r2SCAN meta-GGA run on YSi3O in P-3m1, (0001) slab finished: surface formation energy = 1.03 J/m²
r2SCAN meta-GGA run on Nb2Ni intermetallic in P4_2/mnm, (100) slab finished: surface formation energy = 2.66 J/m²
r2SCAN meta-GGA run on nickel diphosphide (NiP2) in Pbca, (001) slab, no spin finished: surface formation energy = 1.11 J/m²
r2SCAN meta-GGA run on barium molybdenum oxide Ba2MoO5 in I4cm, (110) slab finished: surface formation energy = 0.58 J/m²
r2SCAN meta-GGA run on MgNbB4 in Pmmm, (011) surface finished: surface formation energy = 2.44 J/m²
r2SCAN meta-GGA run on Zr2AlN in P63/mmc, (21-30) surface finished: surface formation energy = 1.86 J/m²
r2SCAN meta-GGA run on barium aluminum germanide BaAlGe in P6_3/mmc, (0001) slab finished: surface formation energy = 0.81 J/m²
r2SCAN meta-GGA run on Hf2BeSi in Amm2, (001) surface finished: surface formation energy = 2.05 J/m²
r2SCAN+rVV10 run on dry ice (carbon dioxide), (110) slab finished: surface formation energy = 0.15 J/m²
r2SCAN meta-GGA run on BaZrSi3O9 in P-6c2, (10-12) surface finished: surface formation energy = 1.37 J/m²
r2SCAN meta-GGA run on TaMo2 intermetallic in P-3m1, (11-20) slab finished: surface formation energy = 3.00 J/m²
r2SCAN+rVV10 run on SnONH in Pnma, (100) slab finished: surface formation energy = 1.05 J/m²